Calculated properties

CuGa2AsTe2 (space group I-4m2), at 300 K by r2SCAN+rVV10 -> lattice contribution to the thermal conductivity parallel to a 16 W/m·K, κ_L,b 16 W/m·K, c-axis phonon thermal conductivity k_ph 9.8 W/m·K
monoclinic La₂YScS₆ (space group #14), at 600 K by r2SCAN meta-GGA -> lattice contribution to the thermal conductivity parallel to a 0.84 W/m·K, κ_L,b 1.1 W/m·K, c-axis phonon thermal conductivity k_ph 0.91 W/m·K
triclinic CoV₃O₈ (space group #1), at 300 K by r2SCAN+U -> phonon thermal conductivity (κ_ph) 3.9 W/m·K, lattice thermal conductivity κ_l in the absence of isotopic disorder 3.9 W/m·K, phonon thermal conductivity κ_ph in grains of size 100 nm 2.9 W/m·K, thermal diffusivity α (lattice only) 1.5 mm²/s, volumetric specific heat at constant volume 2.65 MJ/(m³ K), heat-capacity-weighted anharmonic phonon linewidth as a percentage of frequency 3.9
monoclinic Ca₂ZrTiO₆ (space group #14), at 600 K by r2SCAN meta-GGA -> phonon thermal conductivity (κ_ph) 2.6 W/m·K, lattice thermal conductivity κ_l in the absence of isotopic disorder 2.6 W/m·K, phonon thermal conductivity κ_ph in grains of size 100 nm 2.4 W/m·K, thermal diffusivity α (lattice only) 0.81 mm²/s, volumetric specific heat at constant volume 3.23 MJ/(m³ K), heat-capacity-weighted anharmonic phonon linewidth as a percentage of frequency 7.0
monoclinic BaBiO(BO₃) (space group #12), at 300 K by r2SCAN meta-GGA -> lattice contribution to the thermal conductivity parallel to a 0.92 W/m·K, κ_L,b 3.3 W/m·K, c-axis phonon thermal conductivity k_ph 1.3 W/m·K
clinoenstatite-type magnesium metagermanate, at 300 K by r2SCAN meta-GGA -> phonon thermal conductivity (κ_ph) 13 W/m·K, lattice thermal conductivity κ_l in the absence of isotopic disorder 13 W/m·K, phonon thermal conductivity κ_ph in grains of size 100 nm 7.4 W/m·K, thermal diffusivity α (lattice only) 4.7 mm²/s, volumetric specific heat at constant volume 2.72 MJ/(m³ K), heat-capacity-weighted anharmonic phonon linewidth as a percentage of frequency 1.1
MgCdTe2 (space group P-4m2), at 300 K by r2SCAN+rVV10 -> lattice contribution to the thermal conductivity parallel to a 5.5 W/m·K, κ_L,b 5.5 W/m·K, c-axis phonon thermal conductivity k_ph 4.8 W/m·K
tetragonal GaCrTeO₆ (space group #102), at 300 K by r2SCAN+U -> lattice contribution to the thermal conductivity parallel to a 26 W/m·K, κ_L,b 26 W/m·K, c-axis phonon thermal conductivity k_ph 29 W/m·K
rhombohedral KTbS₂ (space group #166), at 600 K by r2SCAN+rVV10 -> phonon thermal conductivity (κ_ph) 2.4 W/m·K, lattice thermal conductivity κ_l in the absence of isotopic disorder 2.4 W/m·K, phonon thermal conductivity κ_ph in grains of size 100 nm 1.9 W/m·K, thermal diffusivity α (lattice only) 1.5 mm²/s, volumetric specific heat at constant volume 1.59 MJ/(m³ K), heat-capacity-weighted anharmonic phonon linewidth as a percentage of frequency 3.4
2H-LiNbS₂, at 300 K by r2SCAN meta-GGA -> lattice contribution to the thermal conductivity parallel to a 19 W/m·K, κ_L,b 19 W/m·K, c-axis phonon thermal conductivity k_ph 2.6 W/m·K
monoclinic CuV(PO₄)₂ (space group #11), at 300 K by r2SCAN meta-GGA -> lattice contribution to the thermal conductivity parallel to a 5.5 W/m·K, κ_L,b 7.3 W/m·K, c-axis phonon thermal conductivity k_ph 6.8 W/m·K
monoclinic K₃PuO₄(OH)₂·2H₂O (space group #14), at 300 K by r2SCAN meta-GGA -> lattice contribution to the thermal conductivity parallel to a 1.0 W/m·K, κ_L,b 0.96 W/m·K, c-axis phonon thermal conductivity k_ph 1.1 W/m·K
orthorhombic MgSiAsP (space group #24), at 600 K by r2SCAN meta-GGA -> phonon thermal conductivity (κ_ph) 7.9 W/m·K, lattice thermal conductivity κ_l in the absence of isotopic disorder 7.9 W/m·K, phonon thermal conductivity κ_ph in grains of size 100 nm 4.3 W/m·K, thermal diffusivity α (lattice only) 4.4 mm²/s, volumetric specific heat at constant volume 1.80 MJ/(m³ K), heat-capacity-weighted anharmonic phonon linewidth as a percentage of frequency 1.4
monoclinic Mg₂Te₃ (space group #15), at 300 K by r2SCAN+rVV10 -> phonon thermal conductivity (κ_ph) 1.4 W/m·K, lattice thermal conductivity κ_l in the absence of isotopic disorder 1.4 W/m·K, phonon thermal conductivity κ_ph in grains of size 100 nm 1.1 W/m·K, thermal diffusivity α (lattice only) 1.0 mm²/s, volumetric specific heat at constant volume 1.38 MJ/(m³ K), heat-capacity-weighted anharmonic phonon linewidth as a percentage of frequency 3.2
hexagonal Ba₃MgSb₂O₉ (space group #194), at 300 K by r2SCAN meta-GGA -> phonon thermal conductivity (κ_ph) 3.2 W/m·K, lattice thermal conductivity κ_l in the absence of isotopic disorder 3.3 W/m·K, phonon thermal conductivity κ_ph in grains of size 100 nm 2.6 W/m·K, thermal diffusivity α (lattice only) 1.4 mm²/s, volumetric specific heat at constant volume 2.33 MJ/(m³ K), heat-capacity-weighted anharmonic phonon linewidth as a percentage of frequency 2.2
orthorhombic SrNb₈O₁₄ (space group #55), at 300 K by r2SCAN meta-GGA -> lattice contribution to the thermal conductivity parallel to a 3.1 W/m·K, κ_L,b 2.8 W/m·K, c-axis phonon thermal conductivity k_ph 4.9 W/m·K
orthorhombic K₂ZnTe₂ (space group #72), at 300 K by r2SCAN+rVV10 -> phonon thermal conductivity (κ_ph) 1.1 W/m·K, lattice thermal conductivity κ_l in the absence of isotopic disorder 1.1 W/m·K, phonon thermal conductivity κ_ph in grains of size 100 nm 0.83 W/m·K, thermal diffusivity α (lattice only) 0.95 mm²/s, volumetric specific heat at constant volume 1.17 MJ/(m³ K), heat-capacity-weighted anharmonic phonon linewidth as a percentage of frequency 3.2
Cu2HgSnTeS3 (space group Cm), at 300 K by r2SCAN meta-GGA -> phonon thermal conductivity (κ_ph) 1.5 W/m·K, lattice thermal conductivity κ_l in the absence of isotopic disorder 1.5 W/m·K, phonon thermal conductivity κ_ph in grains of size 100 nm 0.95 W/m·K, thermal diffusivity α (lattice only) 0.87 mm²/s, volumetric specific heat at constant volume 1.67 MJ/(m³ K), heat-capacity-weighted anharmonic phonon linewidth as a percentage of frequency 3.7
Mn3OF5 (space group C2/m), at 300 K by r2SCAN+U -> lattice contribution to the thermal conductivity parallel to a 5.3 W/m·K, κ_L,b 4.5 W/m·K, c-axis phonon thermal conductivity k_ph 4.4 W/m·K
orthorhombic Zr₃WN₆ (space group #36), at 600 K by r2SCAN meta-GGA -> phonon thermal conductivity (κ_ph) 3.5 W/m·K, lattice thermal conductivity κ_l in the absence of isotopic disorder 3.5 W/m·K, phonon thermal conductivity κ_ph in grains of size 100 nm 2.8 W/m·K, thermal diffusivity α (lattice only) 1.2 mm²/s, volumetric specific heat at constant volume 3.02 MJ/(m³ K), heat-capacity-weighted anharmonic phonon linewidth as a percentage of frequency 3.7
Li2BaSiSe4 (space group I-42m), at 300 K by r2SCAN+rVV10 -> lattice contribution to the thermal conductivity parallel to a 3.1 W/m·K, κ_L,b 3.1 W/m·K, c-axis phonon thermal conductivity k_ph 2.7 W/m·K
trigonal NaMnCrF₆ (space group #150), at 300 K by r2SCAN+U -> phonon thermal conductivity (κ_ph) 2.1 W/m·K, lattice thermal conductivity κ_l in the absence of isotopic disorder 2.1 W/m·K, phonon thermal conductivity κ_ph in grains of size 100 nm 1.8 W/m·K, thermal diffusivity α (lattice only) 0.79 mm²/s, volumetric specific heat at constant volume 2.70 MJ/(m³ K), heat-capacity-weighted anharmonic phonon linewidth as a percentage of frequency 3.3
orthorhombic Ca₂LaTaN₄ (space group #31), at 600 K by r2SCAN meta-GGA -> lattice contribution to the thermal conductivity parallel to a 4.9 W/m·K, κ_L,b 3.2 W/m·K, c-axis phonon thermal conductivity k_ph 5.5 W/m·K
monoclinic BaMg₃TiN₄ (space group #8), at 300 K by r2SCAN meta-GGA -> lattice contribution to the thermal conductivity parallel to a 6.8 W/m·K, κ_L,b 12 W/m·K, c-axis phonon thermal conductivity k_ph 6.8 W/m·K